Calculated properties

LAK + Boltzmann transport with a constant mean free path run on cubic perovskite BaNbO3, relaxed using the r2SCAN functional (remark: not checked against measurements) finished: Δρ⊥/ρ0 (orbital, averaged over three axes, Bλ = 100 T·nm) = 0.43 %, Δρ⊥/ρ0 (orbital, averaged over three axes, Bλ = 1000 T·nm) = 13 %, longitudinal Lorentz-force magnetoresistance Δρ/ρ0 (three-axis mean, B × mean free path = 100 T nm) = 0.17 %, longitudinal Lorentz-force magnetoresistance Δρ/ρ0 (three-axis mean, B × mean free path = 1000 T nm) = 2.3 %
HSE06 + Boltzmann transport with a constant mean free path run on BiNi2Y5 (I4/mcm, tetragonal), relaxed using the r2SCAN functional (remark: not checked against measurements) finished: Δρ⊥/ρ0 (orbital, averaged over three axes, Bλ = 100 T·nm) = 6.0 %, Δρ⊥/ρ0 (orbital, averaged over three axes, Bλ = 1000 T·nm) = 120 %, longitudinal Lorentz-force magnetoresistance Δρ/ρ0 (three-axis mean, B × mean free path = 100 T nm) = 3.1 %, longitudinal Lorentz-force magnetoresistance Δρ/ρ0 (three-axis mean, B × mean free path = 1000 T nm) = 34 %
PBEsol + Boltzmann transport with a constant mean free path run on Ni4ScSn (F-43m, cubic), relaxed using the r2SCAN functional (remark: not checked against measurements) finished: Δρ⊥/ρ0 (orbital, averaged over three axes, Bλ = 100 T·nm) = 2.3 %, Δρ⊥/ρ0 (orbital, averaged over three axes, Bλ = 1000 T·nm) = 44 %, longitudinal Lorentz-force magnetoresistance Δρ/ρ0 (three-axis mean, B × mean free path = 100 T nm) = 1.4 %, longitudinal Lorentz-force magnetoresistance Δρ/ρ0 (three-axis mean, B × mean free path = 1000 T nm) = 22 %
LAK + Boltzmann transport with a constant mean free path run on Y2MgGe2 (P4/mbm), r2SCAN structure (remark: not checked against measurements) finished: Δρ⊥/ρ0 (orbital, averaged over three axes, Bλ = 100 T·nm) = 2.4 %, Δρ⊥/ρ0 (orbital, averaged over three axes, Bλ = 1000 T·nm) = 65 %, longitudinal Lorentz-force magnetoresistance Δρ/ρ0 (three-axis mean, B × mean free path = 100 T nm) = 1.0 %, longitudinal Lorentz-force magnetoresistance Δρ/ρ0 (three-axis mean, B × mean free path = 1000 T nm) = 18 %
r2SCAN+SOC + Boltzmann transport with a constant mean free path run on CaCu4In (F-43m, cubic), relaxed using the r2SCAN functional (remark: not checked against measurements) finished: Δρ⊥/ρ0 (orbital, averaged over three axes, Bλ = 100 T·nm) = 1.0 %, Δρ⊥/ρ0 (orbital, averaged over three axes, Bλ = 1000 T·nm) = 31 %, longitudinal Lorentz-force magnetoresistance Δρ/ρ0 (three-axis mean, B × mean free path = 100 T nm) = 0.57 %, longitudinal Lorentz-force magnetoresistance Δρ/ρ0 (three-axis mean, B × mean free path = 1000 T nm) = 13 %
HSE06 + Boltzmann transport with a constant mean free path run on PRhZr (Pnma, orthorhombic), relaxed using the r2SCAN functional, b the shortest axis and c the longest (remark: not checked against measurements; its Fermi surface is small, so slight doping could change this greatly; this method found a gap on its coarse mesh, which may be false) finished: Δρ⊥/ρ0 (orbital, averaged over three axes, Bλ = 100 T·nm) = 9.4 %, Δρ⊥/ρ0 (orbital, averaged over three axes, Bλ = 1000 T·nm) = 370 %, longitudinal Lorentz-force magnetoresistance Δρ/ρ0 (three-axis mean, B × mean free path = 100 T nm) = 1.3 %, longitudinal Lorentz-force magnetoresistance Δρ/ρ0 (three-axis mean, B × mean free path = 1000 T nm) = 13 %
HSE06 + Boltzmann transport with a constant mean free path run on ILa2Ni2 (P-6m2, hexagonal), relaxed using the r2SCAN functional (remark: not checked against measurements; without dispersion, so weakly bound layers or chains may lie too far apart) finished: Δρ⊥/ρ0 (orbital, averaged over three axes, Bλ = 100 T·nm) = 2.2 %, Δρ⊥/ρ0 (orbital, averaged over three axes, Bλ = 1000 T·nm) = 49 %, longitudinal Lorentz-force magnetoresistance Δρ/ρ0 (three-axis mean, B × mean free path = 100 T nm) = 0.84 %, longitudinal Lorentz-force magnetoresistance Δρ/ρ0 (three-axis mean, B × mean free path = 1000 T nm) = 13 %
PBEsol + Boltzmann transport with a constant mean free path run on Na2Tl (C222_1, orthorhombic), r²SCAN geometry, a < c < b setting (remark: not checked against measurements) finished: Δρ⊥/ρ0 (orbital, averaged over three axes, Bλ = 100 T·nm) = 6.2 %, Δρ⊥/ρ0 (orbital, averaged over three axes, Bλ = 1000 T·nm) = 160 %, longitudinal Lorentz-force magnetoresistance Δρ/ρ0 (three-axis mean, B × mean free path = 100 T nm) = 2.5 %, longitudinal Lorentz-force magnetoresistance Δρ/ρ0 (three-axis mean, B × mean free path = 1000 T nm) = 28 %
HSE06 + Boltzmann transport with a constant mean free path run on Ga2Ta3 (P4/mbm, tetragonal), relaxed using the r2SCAN functional (remark: not checked against measurements) finished: Δρ⊥/ρ0 (orbital, averaged over three axes, Bλ = 100 T·nm) = 1.2 %, Δρ⊥/ρ0 (orbital, averaged over three axes, Bλ = 1000 T·nm) = 36 %, longitudinal Lorentz-force magnetoresistance Δρ/ρ0 (three-axis mean, B × mean free path = 100 T nm) = 0.32 %, longitudinal Lorentz-force magnetoresistance Δρ/ρ0 (three-axis mean, B × mean free path = 1000 T nm) = 7.0 %
HSE06 + Boltzmann transport with a constant mean free path run on Al2Pt3Sr (P6/mmm, hexagonal), relaxed using the r2SCAN functional (remark: not checked against measurements) finished: Δρ⊥/ρ0 (orbital, averaged over three axes, Bλ = 100 T·nm) = 3.0 %, Δρ⊥/ρ0 (orbital, averaged over three axes, Bλ = 1000 T·nm) = 64 %, longitudinal Lorentz-force magnetoresistance Δρ/ρ0 (three-axis mean, B × mean free path = 100 T nm) = 1.7 %, longitudinal Lorentz-force magnetoresistance Δρ/ρ0 (three-axis mean, B × mean free path = 1000 T nm) = 26 %
HSE06 + Boltzmann transport with a constant mean free path run on Zr3Cu4Si6 (I4/mmm), r2SCAN structure (remark: not checked against measurements) finished: Δρ⊥/ρ0 (orbital, averaged over three axes, Bλ = 100 T·nm) = 3.7 %, Δρ⊥/ρ0 (orbital, averaged over three axes, Bλ = 1000 T·nm) = 84 %, longitudinal Lorentz-force magnetoresistance Δρ/ρ0 (three-axis mean, B × mean free path = 100 T nm) = 1.7 %, longitudinal Lorentz-force magnetoresistance Δρ/ρ0 (three-axis mean, B × mean free path = 1000 T nm) = 23 %
LAK + Boltzmann transport with a constant mean free path run on Co2Si2Y (I4/mmm, tetragonal), relaxed using the r2SCAN functional (remark: not checked against measurements) finished: Δρ⊥/ρ0 (orbital, averaged over three axes, Bλ = 100 T·nm) = 0.31 %, Δρ⊥/ρ0 (orbital, averaged over three axes, Bλ = 1000 T·nm) = 12 %, longitudinal Lorentz-force magnetoresistance Δρ/ρ0 (three-axis mean, B × mean free path = 100 T nm) = 0.15 %, longitudinal Lorentz-force magnetoresistance Δρ/ρ0 (three-axis mean, B × mean free path = 1000 T nm) = 9.4 %
LAK + Boltzmann transport with a constant mean free path run on ZrNi4P2 (P42/mnm), r2SCAN structure (remark: not checked against measurements) finished: Δρ⊥/ρ0 (orbital, averaged over three axes, Bλ = 100 T·nm) = 1.8 %, Δρ⊥/ρ0 (orbital, averaged over three axes, Bλ = 1000 T·nm) = 44 %, longitudinal Lorentz-force magnetoresistance Δρ/ρ0 (three-axis mean, B × mean free path = 100 T nm) = 0.65 %, longitudinal Lorentz-force magnetoresistance Δρ/ρ0 (three-axis mean, B × mean free path = 1000 T nm) = 13 %
r2SCAN+SOC + Boltzmann transport with a constant mean free path run on B2CIr2La (I4/mmm, tetragonal), relaxed using the r2SCAN functional (remark: not checked against measurements) finished: Δρ⊥/ρ0 (orbital, averaged over three axes, Bλ = 100 T·nm) = 0.47 %, Δρ⊥/ρ0 (orbital, averaged over three axes, Bλ = 1000 T·nm) = 18 %, longitudinal Lorentz-force magnetoresistance Δρ/ρ0 (three-axis mean, B × mean free path = 100 T nm) = 0.15 %, longitudinal Lorentz-force magnetoresistance Δρ/ρ0 (three-axis mean, B × mean free path = 1000 T nm) = 7.8 %
PBEsol + Boltzmann transport with a constant mean free path run on tetragonal pentatantalum trisilicide, relaxed using the r2SCAN functional (remark: not checked against measurements) finished: Δρ⊥/ρ0 (orbital, averaged over three axes, Bλ = 100 T·nm) = 3.7 %, Δρ⊥/ρ0 (orbital, averaged over three axes, Bλ = 1000 T·nm) = 66 %, longitudinal Lorentz-force magnetoresistance Δρ/ρ0 (three-axis mean, B × mean free path = 100 T nm) = 2.0 %, longitudinal Lorentz-force magnetoresistance Δρ/ρ0 (three-axis mean, B × mean free path = 1000 T nm) = 27 %
HSE06 + Boltzmann transport with a constant mean free path run on Chevrel-phase Mo6Se8Tl, relaxed using the r2SCAN functional (remark: not checked against measurements) finished: Δρ⊥/ρ0 (orbital, averaged over three axes, Bλ = 100 T·nm) = 1.5 %, Δρ⊥/ρ0 (orbital, averaged over three axes, Bλ = 1000 T·nm) = 40 %, longitudinal Lorentz-force magnetoresistance Δρ/ρ0 (three-axis mean, B × mean free path = 100 T nm) = 0.56 %, longitudinal Lorentz-force magnetoresistance Δρ/ρ0 (three-axis mean, B × mean free path = 1000 T nm) = 14 %